First-principles data

| compound | symmetry | case | lab value | functional | remark | result |
|---|---|---|---|---|---|---|
| CsMnRuO6 | P-31m | - | - | r2SCAN | - | density 4.343 g/cm³; mean distance to the nearest neighbour 1.998 Å; lattice constant a 5.105 Å; lattice constant c 13.04 Å; mean distance from the Ru site to its 6 nearest neighbours 1.896 Å |
| Ni4Pd3Mn | I4/mmm, tetragonal | - | - | PBEsol | - | density 10.24 g/cm³; mean distance to the nearest neighbour 2.570 Å; lattice constant a 3.695 Å; lattice constant c 14.46 Å; mean distance from the Mn site to its 12 nearest neighbours 2.581 Å |
| PtVS4 | P2/m, monoclinic | - | - | rev-vdW-DF2 | - | density 5.737 g/cm³; mean distance to the nearest neighbour 2.383 Å; lattice constant a 5.277 Å; lattice constant b 3.421 Å; lattice constant c 6.000 Å; β of the conventional cell 90.04 ° |
| Ga2Al2PSb3 | C2 | - | - | r2SCAN | - | density 4.582 g/cm³; mean distance to the nearest neighbour 2.495 Å; lattice constant a 13.35 Å; lattice constant b 5.984 Å; lattice constant c 5.983 Å; β of the conventional cell 116.6 ° |
| ZrTi2C | Cmmm | - | - | r2SCAN | - | density 5.174 g/cm³; mean distance to the nearest neighbour 2.160 Å; lattice constant a 4.707 Å; lattice constant b 8.765 Å; lattice constant c 3.095 Å; mean distance from the Zr site to its 2 nearest neighbours 2.354 Å |
| Mn2PdCo3 | Amm2, orthorhombic | - | - | PBEsol | doubtful | density 9.904 g/cm³; mean distance to the nearest neighbour 2.421 Å; lattice constant a 3.996 Å; lattice constant b 2.503 Å; lattice constant c 13.18 Å; mean distance from the Mn site to its 12 nearest neighbours 2.497 Å |
| Al3NiAg2 | P3m1, trigonal | - | - | PBEsol | - | density 6.521 g/cm³; mean distance to the nearest neighbour 2.627 Å; lattice constant a 2.862 Å; lattice constant c 12.76 Å; mean distance from the Ni site to its 12 nearest neighbours 2.700 Å |
| SiS2 | P21/c, monoclinic | - | SiS2 (Ibam): density = 2020 kg/m³ (298 K) | r2SCAN+rVV10 | - | density 2.095 g/cm³; mean distance to the nearest neighbour 2.131 Å; lattice constant a 6.530 Å; lattice constant b 15.57 Å; lattice constant c 11.50 Å; β of the conventional cell 90.87 ° |
| BaInCuTe2Se | Cmc21 | - | - | r2SCAN | - | density 6.165 g/cm³; mean distance to the nearest neighbour 2.728 Å; lattice constant a 4.326 Å; lattice constant b 14.12 Å; lattice constant c 11.46 Å; mean distance from the In site to its 6 nearest neighbours 2.955 Å |
| BaSnAs | P21/m | - | - | r2SCAN | - | density 5.586 g/cm³; mean distance to the nearest neighbour 3.003 Å; lattice constant a 4.462 Å; lattice constant b 4.306 Å; lattice constant c 10.48 Å; β of the conventional cell 102.3 ° |
| Sn2W3Mo3 | R-3, rhombohedral | - | - | r2SCAN | - | density 13.46 g/cm³; mean distance to the nearest neighbour 2.622 Å; lattice constant a 7.213 Å; lattice constant c 17.69 Å; mean distance from the W site to its 14 nearest neighbours 2.963 Å |
| Mg6TiO8 | Fm-3m | -1% uniaxial strain along [001] | - | HSE06 | - | density 3.592 g/cm³; mean distance to the nearest neighbour 2.020 Å; shortest distance from Mg to its first shell of neighbours 2.085 Å; longest distance from Mg to its first shell of neighbours 2.118 Å; mean transverse strain 0.274 % |
| Al3PtNi2 | Cmmm, orthorhombic | - | - | r2SCAN | - | density 8.573 g/cm³; mean distance to the nearest neighbour 2.501 Å; lattice constant a 4.134 Å; lattice constant b 12.35 Å; lattice constant c 2.986 Å; mean distance from the Ni site to its 14 nearest neighbours 2.707 Å |
| SrPbHf2O6 | Pmma | Pmma order with 67% unlike pairs | - | r2SCAN | - | density 9.067 g/cm³; mean distance to the nearest neighbour 2.174 Å; lattice constant a 8.134 Å; lattice constant b 5.791 Å; lattice constant c 5.816 Å |
| AuPtS2 | P2/m, monoclinic | - | - | r2SCAN | - | density 9.640 g/cm³; mean distance to the nearest neighbour 2.330 Å; lattice constant a 6.767 Å; lattice constant b 3.554 Å; lattice constant c 7.346 Å; β of the conventional cell 117.2 ° |
| A15 IrCr3 | - | +1.5% isotropic strain within the (001) plane | - | r2SCAN | - | density 11.64 g/cm³; shortest distance from Ir to its first shell of neighbours 2.571 Å; longest distance from Ir to its first shell of neighbours 2.600 Å |
| RuIr2Nb | Cmcm, orthorhombic | - | - | PBEsol | - | density 16.57 g/cm³; mean distance to the nearest neighbour 2.706 Å; lattice constant a 5.486 Å; lattice constant b 9.567 Å; lattice constant c 4.419 Å; mean distance from the Ru site to its 12 nearest neighbours 2.732 Å |
| Hf8Co | I4/mmm | - | - | r2SCAN | - | density 13.42 g/cm³; mean distance to the nearest neighbour 2.887 Å; lattice constant a 10.65 Å; lattice constant c 3.245 Å; mean distance from the Hf site to its 14 nearest neighbours 3.201 Å |
| NbTaCaBaO6 | F-43m, cubic | +2% axial strain in the [001] direction | - | r2SCAN | - | density 6.763 g/cm³; mean distance to the nearest neighbour 2.183 Å; shortest distance from Ca to its first shell of neighbours 2.852 Å; longest distance from Ca to its first shell of neighbours 2.887 Å; mean transverse strain -0.422 % |
| Ni2MgSi3 | I4/mmm, tetragonal | - | - | r2SCAN | - | density 4.411 g/cm³; mean distance to the nearest neighbour 2.349 Å; lattice constant a 3.822 Å; lattice constant c 23.29 Å; mean distance from the Mg site to its 16 nearest neighbours 2.966 Å |
| SnIn2ZnN4 | Pm, monoclinic | - | - | r2SCAN | - | density 6.660 g/cm³; mean distance to the nearest neighbour 2.072 Å; lattice constant a 5.616 Å; lattice constant b 3.467 Å; lattice constant c 6.016 Å; β of the conventional cell 90.07 ° |
| HgAu2GeS4 | Pmn21, orthorhombic | - | - | HSE06 | - | density 6.771 g/cm³; mean distance to the nearest neighbour 2.294 Å; lattice constant a 7.822 Å; lattice constant b 7.421 Å; lattice constant c 6.721 Å; mean distance from the Au site to its 4 nearest neighbours 2.667 Å |
| In2Ge2O5 | P-3m1, trigonal | - | - | r2SCAN+rVV10 | - | density 6.316 g/cm³; mean distance to the nearest neighbour 2.237 Å; lattice constant a 3.337 Å; lattice constant c 12.40 Å; mean distance from the In site to its 3 nearest neighbours 2.073 Å |
| Au3Ag5 | Amm2, orthorhombic | - | - | r2SCAN | - | density 13.49 g/cm³; mean distance to the nearest neighbour 2.888 Å; lattice constant a 2.928 Å; lattice constant b 5.830 Å; lattice constant c 16.30 Å; mean distance from the Au site to its first shell of neighbours 2.911 Å |
| Ga4AuAgLa4 | Cm, monoclinic | - | - | PBEsol | - | density 7.829 g/cm³; mean distance to the nearest neighbour 2.833 Å; lattice constant a 10.80 Å; lattice constant b 4.613 Å; lattice constant c 11.06 Å; β of the conventional cell 118.7 ° |
| Lu2S3 | Pnma | - | Lu2S3 (rhombohedral, R-3c): density = 6.26 g/cm³ (298 K) | rev-vdW-DF2 | - | density 7.390 g/cm³; mean distance to the nearest neighbour 2.708 Å; lattice constant a 10.39 Å; lattice constant b 3.758 Å; lattice constant c 10.27 Å; mean distance from the Lu site to its first shell of neighbours 2.734 Å |
| FeW4 | I4/m, tetragonal | - | - | r2SCAN | - | density 17.26 g/cm³; mean distance to the nearest neighbour 2.688 Å; lattice constant a 6.952 Å; lattice constant c 3.151 Å; mean distance from the W site to its 14 nearest neighbours 2.886 Å |
| RbKNaAgF6 | F-43m | - | - | r2SCAN | - | density 3.935 g/cm³; mean distance to the nearest neighbour 2.276 Å; lattice constant a 8.543 Å; mean distance from the Ag site to its 6 nearest neighbours 2.075 Å |
| RuSi3O8 | Immm | - | - | r2SCAN | - | density 5.085 g/cm³; mean distance to the nearest neighbour 1.790 Å; lattice constant a 5.603 Å; lattice constant b 5.976 Å; lattice constant c 6.112 Å; mean distance from the Si site to its 6 nearest neighbours 1.800 Å |
| ZrSrSb | I4/mmm, tetragonal | - | - | r2SCAN | - | density 5.588 g/cm³; mean distance to the nearest neighbour 3.160 Å; lattice constant a 4.490 Å; lattice constant c 17.73 Å; mean distance from the Zr site to its 8 nearest neighbours 3.129 Å |
| Fe3CoTa4 | P4/mmm, tetragonal | - | - | r2SCAN | - | density 13.73 g/cm³; mean distance to the nearest neighbour 2.650 Å; lattice constant a 4.330 Å; lattice constant c 6.130 Å; mean distance from the Co site to its 8 nearest neighbours 2.657 Å |
| SnTi4N2 | Cmcm, orthorhombic | - | - | r2SCAN | - | density 6.015 g/cm³; mean distance to the nearest neighbour 2.200 Å; lattice constant a 3.222 Å; lattice constant b 10.58 Å; lattice constant c 10.96 Å; mean distance from the Sn site to its 6 nearest neighbours 2.745 Å |